Task: estimate the PW91 result for InAlPSb (P3m1, No. 156) (+2% equibiaxial strain in (10-10)).
Answer: volume 29.1 Å³/atom

Task: estimate the PBEsol result for indium gallium aluminum nitride (InGaAl6N8) (C2/m, No. 12).
Answer: formation energy -0.96 eV/atom